Simulation summary

When FeCsF3 (space group C2/m, monoclinic) is calculated with r2SCAN+U, the ΔEf is -2.75 eV atom⁻¹.
We ran PBE on GdCs5S4 (space group P-42_1c, tetragonal) and found that its ΔEf is -1.27 eV atom⁻¹.
We ran r2SCAN on Mg2Mn4As3 (space group P4/nmm) and found that its ΔEf is -0.45 eV atom⁻¹.
When K3CsSe (space group Pm-3m, cubic) is calculated with PBE, the ΔEf is -0.54 eV atom⁻¹.
We ran r2SCAN on NaMnO2 (space group I41/a) and found that its ΔEf is -2.01 eV atom⁻¹.
When C2S2Cl4 (space group P2_1/c, monoclinic) is calculated with r2SCAN+D4, the ΔEf is 0.00 eV atom⁻¹.
We ran PBEsol on CdNa2Se2 (space group Ibam, orthorhombic) and found that its ΔEf is -0.85 eV atom⁻¹.
We ran r2SCAN+U on MoMnSCl3 (space group C2/c, monoclinic) and found that its ΔEf is -1.15 eV atom⁻¹.
When Rb2BaHfGe2O8 (space group P-3m1) is calculated with r2SCAN, the ΔEf is -2.50 eV atom⁻¹.
We ran HSE06 on beryllium imide (BeNH) (space group P4/nmm, tetragonal) and found that its ΔEf is -0.85 eV atom⁻¹.
We ran PBE on Sc4Tm3S8 (space group P4/mmm, tetragonal) and found that its ΔEf is -1.93 eV atom⁻¹.
When CdAgTlSe2 (space group Pnma, orthorhombic) is calculated with r2SCAN+rVV10, the ΔEf is -0.42 eV atom⁻¹.
We ran PBE on Os3YB2 (space group P6/mmm, hexagonal) and found that its ΔEf is -0.33 eV atom⁻¹.
When Ti2CeB6 (space group P6/mmm, hexagonal) is calculated with PBE, the ΔEf is -0.88 eV atom⁻¹.
We ran PBE on Al8Fe4Ce (space group I4/mmm, tetragonal) and found that its ΔEf is -0.41 eV atom⁻¹.
When HgSrSi (space group C2/m, monoclinic) is calculated with r2SCAN, the ΔEf is -0.50 eV atom⁻¹.
When thallium(III) oxide fluoride (TlOF) (space group Pnma, orthorhombic) is calculated with r2SCAN, the ΔEf is -1.39 eV atom⁻¹.
We ran r2SCAN+U on wurtzite cobaltous oxide (space group P6_3mc, hexagonal) and found that its ΔEf is -1.23 eV atom⁻¹. In experiments on CoO (Fm-3m), the formation enthalpy is -237.9 kJ/mol.
We ran r2SCAN+rVV10 on Fe5GeTe2 (space group I4/mmm, tetragonal) and found that its ΔEf is -0.04 eV atom⁻¹.
When hafnium(IV) sulfide (HfS2) (space group P6_3mc, hexagonal) is calculated with PBE, the ΔEf is -1.58 eV atom⁻¹.
We ran r2SCAN+U on TlMnCl3 (space group P4/mbm) and found that its ΔEf is -1.47 eV atom⁻¹.
When Fe4Br3F5 (space group P1) is calculated with r2SCAN+rVV10, the ΔEf is -1.68 eV atom⁻¹.
We ran r2SCANh on WScO4 (space group C2/m, monoclinic) and found that its ΔEf is -2.84 eV atom⁻¹.
When Fe4Pt (space group R-3m) is calculated with r2SCAN, the ΔEf is -0.17 eV atom⁻¹.
We ran r2SCAN on VCoBa3LiO8 (space group P3m1, trigonal) and found that its ΔEf is -2.58 eV atom⁻¹.
We ran r2SCAN on Ag2SeO4 (space group Fddd) and found that its ΔEf is -0.54 eV atom⁻¹. As measured, Ag2SeO4 (Fddd) has a formation enthalpy of -420.69 kJ/mol.
When SbICl8 (space group Cm, monoclinic) is calculated with optB86b-vdW, the ΔEf is -0.64 eV atom⁻¹.
When Cu2MoTi5 (space group P4mm, tetragonal) is calculated with r2SCAN+rVV10, the ΔEf is -0.06 eV atom⁻¹.
When VTlHBr2 (space group Cmcm, orthorhombic) is calculated with HSE06, the ΔEf is -0.91 eV atom⁻¹.
We ran r2SCAN+U+rVV10 on cobalt(II) orthoborate (Co3(BO3)2) (space group Pnnm, orthorhombic) and found that its ΔEf is -1.90 eV atom⁻¹.
When Mo3RbTe3 (space group P6_3/m, hexagonal) is calculated with r2SCAN, the ΔEf is -0.60 eV atom⁻¹.
We ran r2SCAN on ThIr3Si2 (space group P6/mmm) and found that its ΔEf is -0.86 eV atom⁻¹.